IrAl (space group Pm-3m), N interstitial migration, at the highest-energy saddle point for 3D diffusion, N coordinated by 2 Al and 3 Ir
functional: r2SCAN
remark: the real crystal is probably full of vacancies, unlike this ideal one
shortest N-Al interatomic distance: 1.78 Å
shortest N-Ir interatomic distance: 2.04 Å
shortest distance from N to any Al site of the undistorted host lattice: 1.56 Å
N hop length: 1.44 Å

decomposition of adsorbed Al(N(CH3)2)Br to surface-bound Al(N(CH3)2) and an adsorbed bromine atom on the Al/Sc-terminated (111) surface of Al3Sc
functional: optB88-vdW//rev-vdW-DF2
remark: the same calculation in rev-vdW-DF2 missed its lab check
intrinsic activation energy of the surface step, from the adsorbed reactant: 0.41 eV

one Cu atom on free-standing monolayer h-BN with a four-atom hole (one N and its three neighbours) whose 6 rim atoms each carry one H
functional: HSE06+rVV10 on r²SCAN+rVV10 geometries
remark: the same calculation in r2SCAN+rVV10 missed its lab check
depth of the deepest binding site below the free-atom energy (positive if bound): 0.31 eV
transition-state energy for penetration relative to the free atom: 0.40 eV
ΔE_min (ref. adatom on pristine sheet): -0.05 eV
energy at the top of the pass-through path measured from the adatom state on the pristine monolayer: 0.66 eV

H-terminated Si(110) (one H per top Si atom) with 4.8 HCl per nm² adsorbed, reaction HCl(g) → HCl(surface, split or whole), 1.25 nm² supercell
functional: rev-vdW-DF2//r²SCAN+rVV10
remark: r2SCAN+rVV10 missed its lab check on metals; a rebuilt layer, which a real surface needn't reach
mean reaction energy between zero coverage and this coverage: -0.66 eV
ΔEr averaged over the coverage interval starting at 3.2 nm⁻² and ending at this coverage: -0.81 eV

aniline adsorbed on fluorinated monoclinic HfO2(001), with 7.6 bridging F per nm², intact molecule, surface coverage 0.95 nm^-2
functional: RPA+rSE@PBEsol//r²SCAN+rVV10
remark: not checked against measurements; one of several forms of this termination; the surface is metastable, as it has a lower form
E_ads (negative for stable adsorption): -1.63 eV

H2O on the bare In2O3(111) surface, bixbyite structure, intact molecule, surface coverage 0.56 nm^-2
functional: RPBE-D3//r²SCAN+rVV10
E_ads (negative for stable adsorption): -0.68 eV

bare TiN(100) slab, tricarbonyl(2,3-dimethylbutadiene)ruthenium adsorbed on a full inhibitor layer of bis(dimethylamino)dimethylsilane (bound by SiMe2(NMe2)2 → SiC4H12N* + C2H6N*; 1.1 per nm²), less one molecule per cell,, surface cell area 1.78 nm²
functional: transition-state theory on r²SCAN+rVV10
remark: not checked against measurements; with estimated vibrations
Arrhenius activation energy for molecular desorption (250 °C): 1.71 eV
log10 of the pre-exponential for desorption of the adsorbed molecule without reaction, in s⁻¹, at 250 °C: 20.4
lg(k_des/s⁻¹), molecular desorption, T = 150 °C: 0.1
lg(k_des/s⁻¹), molecular desorption, T = 250 °C: 4.0
lg(k_des/s⁻¹), molecular desorption, T = 350 °C: 6.6

a free-standing (10-10) film of 8 cation layers cut from wurtzite (P63mc) ZnO, bare
functional: r²SCAN+rVV10
remark: not checked against measurements
interlayer spacing between cation layers 1 and 2 (numbered from the surface, averaged over both faces): 2.703 Å
interlayer spacing between cation layers 2 and 3 (numbered from the surface, averaged over both faces): 2.786 Å
interlayer spacing between cation layers 3 and 4 (numbered from the surface, averaged over both faces): 2.796 Å
interlayer spacing between cation layers 4 and 5 (numbered from the surface, averaged over both faces): 2.799 Å

hydroxylated α-Al2O3(0001) surface with 15.3 bridging OH groups per nm²
functional: r²SCAN ΔSCF on r²SCAN+rVV10 geometries
remark: its calibration, in a metal, may not carry over
Al 2p3/2 binding energy (interior line, about 4 Å deep, referenced to the vacuum level, calibrated to one measured line): 77.52 eV

gas-phase EI fragmentation MoOS2 + e⁻ → [MoOS]⁺ + S + 2e⁻
functional: B2GP-PLYP-D3(BJ)//ωB97X-D3(BJ)
remark: not checked against measurements
thermochemical onset at 0 K: 12.65 eV

GaN in the flat-layer P6_3/mmc-type hexagonal structure (planarity imposed), 33.3% of cation sites occupied by In, in-plane lattice fixed to that of wurtzite (0001) at -3% biaxial strain, one Ga32In16N48 special quasirandom structure
functional: r2SCAN
remark: not checked against measurements
unit-cell parameter a: 3.204 Å
lattice parameter c: 6.119 Å

splitting of chemisorbed CH3Cl into adsorbed CH3 and a chlorine adatom on Si-terminated MoSi2(112) with the tetragonal structure
functional: optB88-vdW//rev-vdW-DF2
remark: the same calculation in rev-vdW-DF2 missed its lab check
intrinsic activation energy of the surface step, from the adsorbed reactant: 0.61 eV
saddle-point energy with respect to the gaseous reactant: 0.21 eV

Al2O3 film on the Si(001) substrate, Si atom (bonded to 1 O at 1.68 Å and 3 Si at 2.37 to 2.46 Å; 1.4 Å from the defect's centre; 0.5 Å into the Si from the interface) at an O vacancy (charge 0; 0.2 Å into the amorphous Al2O3 from the interface) in a stack
functional: PBEsol ΔSCF on HSE06 geometries
remark: atoms' shifts narrowly missed their lab check; one small model of the interface; includes a wider rearrangement of the stack; the frozen core made Si's shifts 12% too large in test molecules
Si 2p core-level shift relative to the same atom in the defect-free structure: -1.23 eV
initial-state part of the defect-induced Si 2p BE shift (same atom, with vs. without the defect): -0.99 eV
Si 2p chemical shift due to final-state effects, relative to the same atom in the defect-free system: -0.24 eV

*WOBr₄ → *WBr₄ + *O over W(110)
functional: optB88-vdW//rev-vdW-DF2
remark: the same calculation in rev-vdW-DF2 missed its lab check; only an estimate, as no saddle converged; a reactant or product has no intact minimum
saddle-point energy with respect to the gaseous reactant: -4.91 eV

the gas-phase reaction SiBr2(CH3)2 → SiBr(CH2)(CH3) + HBr
functional: RPBE//PBE0-D3(BJ)
remark: not checked against measurements
298 K enthalpy of reaction: 283.9 kJ/mol

reaction MoHCl4(g) + e⁻ → MoCl4⁻(g) + H(g)
functional: PBE0-D3(BJ)//ωB97X-D3(BJ)
remark: not checked against measurements
thermochemical onset at 0 K: -1.47 eV

gaseous SbMe3⁺, doublet, cation of: trimethylantimony
functional: ωB97X-D3(BJ)
ZPE: 2.985 eV

decomposition of adsorbed cyclo[C(CH2CH3)(SiI)CHCHCHCH] to surface-bound ethylcyclopentadienyl and SiI on the silicon-terminated (011) face of IrSi (lattice constants b < a < c)
functional: harmonic transition-state theory on r²SCAN+rVV10//rev-vdW-DF2
remark: the same calculation in rev-vdW-DF2 missed its lab check on barriers; an adsorbate has partly split
log10(k_rev/s⁻¹) at 300 °C, per site at unit coverages: 5.7

gaseous SbMe2(NCO), name: (isocyanato)dimethylantimony
functional: ωB97X-D3(BJ)
stockholder (Hirshfeld) charge on Sb: 0.44 e
Hirshfeld fragment charge per coordinated methyl group: -0.07 e
Hirshfeld charge on the isocyanato ligand: -0.30 e

gas-phase reaction ScCl2(NCO) → ScCl2 + NCO
functional: PBE0-D3(BJ)
d(Sc-N) to the leaving ligand in the reactant: 1.963 Å
total Wiberg-Mayer bond order to the leaving ligand: 0.79
relaxed force constant (1/compliance constant) of the scissile bond: 289 N/m
q_Bader(leaving ligand) in the reactant: -0.69 e
vertical electronic dissociation energy (unrelaxed fragments): 507 kJ/mol

pristine Pt(111), reaction EtOH → OEt* + H* (by O-H scission; EtOH = ethanol), cell footprint 1.07 nm², gas pressure set to 10 Pa
functional: transition-state theory on r²SCAN+rVV10
remark: this method missed its lab check on sticking probabilities; its electronic state is in doubt; with estimated vibrations
log10(ν / s⁻¹) of the reaction out of the adsorbed state at 250 °C: 12.2
base-10 logarithm of the unimolecular rate constant from the adsorbed state in s⁻¹ at 250 °C: 5.7

methylated amorphous SiO2 (a model of SiOCH), with 2.8 Si-CH3 and 1.4 OH per nm², reaction C4H12NSi* + H2 → C4H13NSi + H* at a full inhibitor layer of bis(dimethylamino)dimethylsilane (bound by SiMe2(NMe2)2 + H* → SiC4H12N* + C2H7N; 0.7 per nm²), 1.45 nm² cell, gas at 10 Pa
functional: transition-state theory on optB88-vdW//r²SCAN+rVV10
remark: r2SCAN+rVV10 missed its lab check on layers' densities and losses; one patch of a glass that a learned potential made; the slab may have a lower form
Arrhenius activation energy for reaction from the adsorbed state (250 °C): 2.55 eV
base-10 logarithm of the unimolecular rate constant from the adsorbed state in s⁻¹ at 250 °C: -14.9
lg(k_rev/s⁻¹), T = 250 °C: -1.1
−kB d ln k_des/d(1/T) of the gaseous product at 250 °C: 0.62 eV
log10[k_des(product) (s⁻¹)] at 250 °C: 11.2
log10 of the reaction probability at 250 °C: -27.4

pristine Co(0001), reaction MoO2Cl2 → MoO2Cl* + Cl* at a full inhibitor layer of ethanol (bound by EtOH → C2H5O* + ½ H2; 5.4 per nm²), surface cell area 1.47 nm²
functional: optB88-vdW//r²SCAN+rVV10
remark: not checked against measurements; the inhibitors move aside, over an unknown barrier
energy of the adsorbed products relative to the separated reactants: -1.00 eV

amorphous In-Ga-Zn oxide (In:Ga:Zn = 3:2:1), Ga atom (neighbours O at 1.80, 1.80 and 1.87 Å; nearest metal In at 2.99 Å; 2.08 Å from the defect) at an O vacancy (charge +1; the missing O was bonded to 1 In and 2 Ga; nearest metals Ga at 1.8 Å, Ga at 2.1 Å, In at 2.6 Å, Ga at 3.3 Å and Zn at 3.6 Å)
functional: HSE06 on r²SCAN geometries
remark: a learned potential made the glass; it may ionize in a larger cell; this form is never the stable one in HSE06
s-orbital spin population in the atom's PAW sphere: 0.018 electrons
α minus β p-electron population in the atom's PAW sphere: 0.024 electrons
on-site d spin population (PAW sphere): 0.009 electrons

gaseous SO2(OH), name: hydroxodioxosulfur
functional: binary-encounter-Bethe (BEB) theory on Hartree-Fock orbitals with an ωB97M-V threshold
remark: not checked against measurements
kiz (Maxwellian, Te = 2 eV): 3.9e-17 m³/s
kiz (Maxwellian, Te = 3 eV): 4.6e-16 m³/s
kiz (Maxwellian, Te = 5 eV): 4.2e-15 m³/s
kiz (Maxwellian, Te = 10 eV): 3e-14 m³/s

gaseous WCpH⁻, doublet, anion of: (cyclopentadienyl)hydridotungsten
functional: ωB97X-D3(BJ)
stockholder (Hirshfeld) charge on W: -0.14 e
total Hirshfeld charge of the cyclopentadienyl group: -0.63 e
Hirshfeld charge of the lone H atom attached to the central W atom: -0.23 e
Hirshfeld spin population on the W atom: 0.83
Hirshfeld α − β electron population of the cyclopentadienyl ligand: 0.17
unpaired spin population on the terminal H of the central W from Hirshfeld analysis: 0.00

polar orthorhombic (Pca21) Hf0.5Zr0.5O2 with Sc on 6.25% of the cation sites and compensating vacancies on 1.56% of the O sites, (001) film at -3% biaxial strain, one quasi-random Hf15Zr15Sc2O63 cell
functional: r²SCAN+rVV10
crystal density: 8.294 g/cm³
effective IR-active phonon frequency: 331 cm^-1

amorphous indium gallium zinc oxide with an atomic ratio of In:Ga:Zn = 1:4:1, Zn atom (neighbours O at 1.89, 1.95, 2.07, 2.21 and 2.43 Å; H at 2.04 Å; nearest metal Ga at 2.81 Å; 2.04 Å from the defect) at interstitial H (charge 0; as H on metal; nearest metals Zn at 2.0 Å, Ga at 2.1 Å, Ga at 2.6 Å, Ga at 2.9 Å and Ga at 3.2 Å)
functional: HSE06 on r²SCAN geometries
remark: a learned potential made the glass; the isotropic part lacks core polarization; this form is never the stable one in HSE06
isotropic ⁶⁷Zn hyperfine coupling constant: -28.5 MHz
principal ⁶⁷Zn HFCC (smallest in magnitude): -19.8 MHz
intermediate-magnitude ⁶⁷Zn A-tensor principal component: -29.3 MHz
principal value of A(⁶⁷Zn) with the largest magnitude: -36.5 MHz

CHCH(C)O* on Mo(111)
functional: r²SCAN+rVV10//rev-vdW-DF2
remark: the same calculation in rev-vdW-DF2 missed its lab check
formation energy (gas-phase references: CH4, H2O, H2): 2.17 eV

electron-impact fragmentation of MoF(OH) gas into the positive ion MoF⁺ and the negative ion OH⁻
functional: r²SCAN-D4//ωB97X-D3(BJ)
remark: not checked against measurements
thermochemical onset at 0 K: 10.76 eV

θ-TaN (space group P-6m2), H on N's site
functional: RPBE
remark: a doubtful electronic state; not checked against measurements
relaxation volume: 1.5 Å³
formation energy sensitivity to equibiaxial tensile strain in the (001) plane, ∂E_form/∂ε: -69 meV/%
dE_f/dε for uniaxial stress ∥ [100] (ε > 0 in tension, min. over orientations): -58 meV/%
dE_f/dε for uniaxial stress ∥ [100] (ε > 0 in tension, max. over orientations): 43 meV/%

wz-AlN with a cation-site B concentration of 16.7%, (0001) film, εxx = εyy = +2%, single SQS cell (Al40B8N48), lowest unconstrained switching pathway found, 48 f.u. switched
functional: r2SCAN
remark: not checked against measurements
energy barrier to polarisation reversal, ΔEb: 72.6 meV per formula unit